Simulation summary

Q: What does PBE+D3(BJ) give for a nanosheet of yttrium bromide (YBr3) in C2/m, #12 (1 ML)?
A: The IP is 7.51 eV.

Task: estimate the HSE06@PBE result for a slab model of the (010) surface of hafnium zirconium oxide (HfZrO4) (thickness: approx. 10 Å, indexing: ordered cell, substitution: S for outermost O).
Answer: IP 7.65 eV

Q: What does rSCAN give for the (010) surface of Al3AsSb2 in Imm2 (12.7 Å film)?
A: The IP is 5.18 eV.

Q: What does DFT-LDA give for a nanosheet of indium sulfide (InS) in R3m, #160 (1 ML)?
A: The IP is 6.44 eV.